Task: estimate the r2SCAN+rVV10 result for Sr2Ga2Ge2O (P63/mmc).
Answer: mass density 5.28 g/cm^3, signed distance to the hull of all other phases (positive above) 38 meV/atom and E$_{coh}$ 4.14 eV/atom

Q: What does DFT-r2SCAN give for Zr$_{5}$N$_{6}$ (No. 194)?
A: The cell volume per atom is 12.0 Å^3/atom.

Task: estimate the r2SCAN+rVV10 result for DyCsSeS (No. 186).
Answer: cell volume per atom 30.0 Å^3/atom

In experiments on SiS (phase not stated), the density is 1.853 g/cm³ (288 K).
Task: estimate the r2SCAN+rVV10 result for SiS (No. 63).
Answer: mass density 2.25 g/cm^3, signed distance to the hull of all other phases (positive above) 76 meV/atom and E$_{coh}$ 4.44 eV/atom

Q: What does r2SCAN+rVV10 give for Cs$_{10}$Ge$_{4}$Te$_{3}$ (No. 111)?
A: The cell volume per atom is 47.5 Å^3/atom.

Q: What does DFT-r2SCAN give for the (102) surface of TiFeCo2 (P4/mmm)?
A: The E$_{vac}$ − E$_{F}$ is 4.52 eV.

Q: What does r2SCAN+rVV10 give for Bi$_{2}$Ca$_{5}$I$_{4}$ (No. 10)?
A: The shear modulus G is 13 GPa and the E is 32 GPa.

Q: What does r2SCAN+U give for W$_{4}$MgO$_{12}$ (No. 1)?
A: The largest local moment is 0.39 Bohr magnetons, the magnetization is 0.00 T and the energetic preference for ferromagnetism over the lowest-lying alternative ordering is -7 meV per magnetic atom.

Q: What does DFT-r2SCAN give for Rb2AgSbO4 (P4/mmm)?
A: The formation energy is -1.32 eV/atom.

Q: What does DFT-r2SCAN give for Sc2Hf3CN4 (I4/mmm)?
A: The formation energy is -1.91 eV/atom.

Q: What does the study of a defect in HSE06 (on r2SCAN's structures) give for H in an interstitial position in TaMgTl$_{3}$K$_{8}$O$_{3}$F$_{12}$ (No. 107)?
A: The interstitial H donor level below the CBM (HSE06) is 0.57 eV, the acceptor transition level of the defect above the valence band maximum (HSE06) is 3.26 eV and the HSE06 depth of the defect's deepest level from the nearer band edge is 0.57 eV.

Q: What does r2SCAN+rVV10 give for Zr$_{4}$RbCl$_{5}$ (No. 13)?
A: The formation energy is -1.69 eV/atom.